First-principles data

[BEEF-vdW on rev-vdW-DF2 geometries] unmodified cobalt (0001), ordered monolayer of the carboxylic acid C12H25NO2 (R-COOH → RCOO* + ½ H2, R = 11-aminoundecyl), 3.81 × 10¹⁴ molecules/cm², 1 per cell (remark: not checked against measurements): reaction energy per molecule relative to the uncoated surface and gas-phase molecules (negative = favorable) = -1.60 eV, work function of the unfunctionalized surface = 5.14 eV
[BEEF-vdW on rev-vdW-DF2 geometries] bare β-Ga2O3(010), ordered monolayer of the thiol C8H18S (R-SH → RS* + H*, R = octyl, H* on a surface anion), 1.46 × 10¹⁴ molecules/cm², 1 per cell (remark: not checked against measurements; the uncoated surface has a lower, rebuilt form): reaction energy per molecule relative to the uncoated surface and gas-phase molecules (negative = favorable) = -2.98 eV
[BEEF-vdW on rev-vdW-DF2 geometries] clean rutile SnO2 (110) surface, ordered monolayer of the carboxylic acid C7H5F9O2 (R-COOH → RCOO* + H*, R = 1H,1H,2H,2H-perfluorohexyl, H* on a surface anion), 3.11 × 10¹⁴ molecules/cm², 2 per cell (remark: not checked against measurements; sensitive to the slab's thickness): reaction energy per molecule relative to the uncoated surface and gas-phase molecules (negative = favorable) = -2.43 eV
[r²SCAN+rVV10 on rev-vdW-DF2 geometries] theta-TaN(0001) terminated by Ta, ordered monolayer of the thiol C18H38S (R-SH → RS* + ½ H2, R = octadecyl), 5.38 × 10¹⁴ molecules/cm², 2 per cell (remark: not checked against measurements; the uncoated surface has a lower, rebuilt form): reaction energy per molecule relative to the uncoated surface and gas-phase molecules (negative = favorable) = -4.39 eV